| Formula | Space group | Case | Functional | Remark | Result |
|---|---|---|---|---|---|
| Ru2Al3 | I4/mmm | Ru vacancy | RPBE + dilute-defect thermodynamics | the same calculation in r2SCAN missed its lab check on diffusion in compounds; uses lower magnetic states in which it wasn't relaxed | Arrhenius formation energy at 300 °C at exact stoichiometry 1.87 eV; apparent defect formation energy at 300 °C, 0.2 at.% excess Al 0.81 eV; apparent defect formation energy at 300 °C, 0.2 at.% excess Ru 2.94 eV |
| W5Si3 | I4/mcm | Si-on-W antisite, mult. 4, site sym. -42m | r2SCAN + dilute-defect thermodynamics | not checked against measurements | Arrhenius formation energy at 300 °C at exact stoichiometry 1.73 eV; apparent defect formation energy at 300 °C, 0.2 at.% excess Si 0.40 eV; apparent defect formation energy at 300 °C, 0.2 at.% excess W 2.23 eV |
| VSi2 | P6222 | V on Si's site | RPBE + dilute-defect thermodynamics | not checked against measurements | Arrhenius formation energy at 300 °C at exact stoichiometry 1.91 eV; apparent defect formation energy at 300 °C, 0.2 at.% excess Si 4.79 eV; apparent defect formation energy at 300 °C, 0.2 at.% excess V 0.00 eV |
| Os2Al3 | I4/mmm | Os self-interstitial, in an interstitial hole (non-split), lowest formation energy among the sites found | r2SCAN + dilute-defect thermodynamics | not checked against measurements; uses lower magnetic states in which it wasn't relaxed | Arrhenius formation energy at 300 °C at exact stoichiometry 7.18 eV; apparent defect formation energy at 300 °C, 0.2 at.% excess Al 7.98 eV; apparent defect formation energy at 300 °C, 0.2 at.% excess Os 6.38 eV |